Computed values

We ran r2SCAN on InNaRb₂F₆ in Fm3̄m and found that its mean Rb Bader volume is 24.7 Å^3, its mean Na Bader volume is 7.7 Å^3, its mean In Bader volume is 10.8 Å^3 and its mean F Bader volume is 15.7 Å^3.

We ran r2SCAN on WV₂Ti in P4/mmm and found that its μ_Ti is 0.54 μB, its μ_V is 0.89 μB and its μ_W is -0.28 μB.

We ran r2SCAN+rVV10 on C₁₀H₁₂AgN₃O₆ in P1̄ and found that its minimum oxygen–hydrogen bond distance d_min is 0.97 Å, its minimum carbon–hydrogen bond distance d_min is 1.08 Å, its minimum oxygen–nitrogen bond distance d_min is 1.24 Å, its minimum carbon–nitrogen bond distance d_min is 1.34 Å, its minimum carbon–oxygen bond distance d_min is 1.34 Å and its minimum silver–nitrogen bond distance d_min is 2.14 Å.

We ran r2SCAN shifted to the HSE06 gap on NiBaIO₆ in P312 and found that its n∞ is 2.01, its clamped-ion dielectric permittivity ε(∞) is 4.04, its refractive index at a wavelength of 589 nm is 2.21, its Δn (long-wavelength limit) is 0.262, its birefringence at 589 nm is 0.496 and its optical absorption edge at 1 μm⁻¹ (direct transitions only) is 2.32 eV.

When Ba₃As₂ in P3̄m1 is calculated with r2SCAN+rVV10, the valence-band separation Ev1 − Ev2 is 0.84 eV.

We ran HSE06 on CuBi₂O₄ in I4cm and found that its theoretical band gap is 3.27 eV. When CuBi2O4 (phase not stated) is measured, the band gap is 1.5 eV (photocathode material).

When Mo₂Ag₃O₈ in Cmce is calculated with r2SCAN, the mean Ag Bader volume is 16.7 Å^3, the mean Mo Bader volume is 11.4 Å^3 and the mean O Bader volume is 15.1 Å^3.

When Sn₂Mn₆ScGe₄ in P6/mmm is calculated with r2SCAN, the Sn 5p orbital occupancy per atom is 2.7, the Sn 5p-band center vs. EF (occupied states) is -4.05 eV, the Ge 4s orbital occupancy per atom is 1.5, the Ge 4s-band center vs. EF (occupied states) is -8.94 eV, the Ge 4p orbital occupancy per atom is 3.1 and the Ge 4p-band center vs. EF (occupied states) is -3.39 eV.

We ran r2SCAN on MoV₄Ti in P2₁/m and found that its EFG tensor eigenvalue Vzz for Ti is -2.48 ×10²¹ V/m², its asymmetry parameter of the electric field gradient at Ti is 0.11, its magnitude of e²qQ/h at the Ti site is 14.8 MHz, its highest-frequency Ti NQR line is 3.17 MHz, its EFG tensor eigenvalue Vzz for Mo is -2.02 ×10²¹ V/m² and its asymmetry parameter of the electric field gradient at Mo is 0.68.

When C₆H₂₂Cl₇N₄Rh in C2/c is calculated with r2SCAN+rVV10, the c-axis electron effective mass is 0.89 m₀, the electron effective mass along b is 1.6 m₀ and the me* (⊥ bc) is 31 m₀.

We ran r2SCAN+rVV10 on K2HfI2Br4 in I4/mmm and found that its atomic volume is 35.1 Å3/atom.

When Mo₃Y₂Ge₄ in Pnma is calculated with r2SCAN, the elastic constant C11 is 265 GPa, the elastic constant C12 is 81.3 GPa, the elastic constant C13 is 90.3 GPa, the elastic constant C22 is 280 GPa, the elastic constant C23 is 95.6 GPa and the elastic constant C33 is 251 GPa.

We ran r2SCAN on CuIrCa in Imma and found that its DOS(EF) is 0.57 per eV per atom.

When Fe₂Mg in P6₃/mmc is calculated with r2SCAN, the elastic constant C11 is 175 GPa, the elastic constant C12 is 57.1 GPa, the elastic constant C13 is 61.1 GPa, the elastic constant C33 is 159 GPa and the elastic constant C44 is 55.6 GPa.

We ran r2SCAN on Al₂Sr₂Ge₂P in C2/m and found that its real part of the dielectric function at 633 nm is 9.0 and its imaginary permittivity ε″ at 633 nm is 9.9.

When La2AgS4 in P21/c is calculated with r2SCAN, the CBM effective mass is 1.60 m₀.